Simulation summary

| formula | space group | method | result |
|---|---|---|---|
| BeHPO₄·5H₂O | No. 1 | r2SCAN+rVV10 | cell volume per atom 9.8 Å³ per atom |
| ArFe2F6 | Fd-3m | r2SCAN+rVV10 | ΔE_f -2.33 eV atom⁻¹ |
| GaSCl | Pmn21 | DFT (PBE) | cell volume per atom 28.2 Å³ per atom |
| Sr₂AgCd | No. 225 | r2SCAN meta-GGA | cell volume per atom 31.3 Å³ per atom |
| TlMo₃S₃ | No. 176 | r2SCAN meta-GGA | decomposition energy (negative if stable) -29 meV atom⁻¹ |
| Hf₃RhPt₃ | No. 148 | r2SCAN meta-GGA | cell volume per atom 17.5 Å³ per atom |
| YMn2O5(OH) | Cm | r2SCAN+rVV10 | calculated smallest direct gap 2.44 eV |
| Ni₂TaSn | No. 225 | r2SCAN meta-GGA | net magnetic moment μ 0.00 μB/atom |
| Ba₂RhNbO₆ | No. 63 | r2SCAN meta-GGA | mass per unit volume 7.04 g/cm3; cohesive energy of the solid 5.94 eV atom⁻¹ |
| WMnBe | No. 189 | a learned potential, on a structure that the potential relaxed and DFT didn't | equilibrium volume V_0 from ML force field relaxation only (no DFT relaxation) 11.19 Å³ per atom; E_f (MLIP energy and geometry, not DFT-relaxed) -0.082 eV atom⁻¹; MLIP energy above competing phases (MLIP-relaxed structure, no DFT relaxation) 53 meV atom⁻¹ |
| Tl₂MnPdCl₆ | No. 127 | r2SCAN+U | ΔE_f -1.17 eV atom⁻¹ |
| Zr₃Nb₂Rh₃ | No. 193 | DFT (PBE) | mass per unit volume 8.62 g/cm3; decomposition energy (negative if stable) 81 meV atom⁻¹; cohesive energy of the solid 6.75 eV atom⁻¹; electronic DOS g(E_F) 1.25 per eV per atom |
| SrSe₁₁O₂₃ | No. 7 | r2SCAN+rVV10 | ΔE_f -0.93 eV atom⁻¹ |
| LiUSbO6 | R3 | r2SCAN meta-GGA | bulk modulus K 91 GPa |
| LiTiNiAl | No. 216 | DFT (PBE) | mass per unit volume 4.45 g/cm3; decomposition energy (negative if stable) -47 meV atom⁻¹; cohesive energy of the solid 4.24 eV atom⁻¹ |
| Hg₉O₈F₂ | No. 2 | r2SCAN+D4 | net magnetic moment μ 0.00 μB/atom |